Simulation summary

Formula & Space group & System & Method & Remark & Result \\
\hline
LiBaYTe$_3$ & Cmcm & - & r²SCAN & - & formation energy -1.75 eV per atom \\
copper titanate (CuTiO$_3$) & P-1 & start: r²SCAN & spin-polarised G0W0@r²SCAN & - & G0W0 quasiparticle energy of the lowest unoccupied d level measured from E$_C$ (r2SCAN start) 0.00 eV \\
Pd$_2$Al & I4/mmm & - & r²SCAN & - & B$_0$ 169 GPa \\
RbWO$_3$ & Fd-3m & (111) slab & r²SCAN & on the first side of (111), next to W & r²SCAN co-adsorption energy of adjacent H$_2$ fragments -1.11 eV \\
TiRu$_4$Ga$_5$ & Cmmm & (100) slab, slab: large & RPBE & - & RPBE adsorption energy of NH$_3$ -0.25 eV \\
BaHfV$_2$O$_8$ & C2/m & (101) slab & r²SCAN & - & surface energy γ 0.54 J m-2 \\
Na$_2$Ga(SO$_4$)F$_3$ & Pbcn & - & r²SCAN & - & net magnetization 0.00 μ_B/atom \\
YRh$_3$ & R-3m & (11-20) slab & r²SCAN & - & workfunction 4.06 eV \\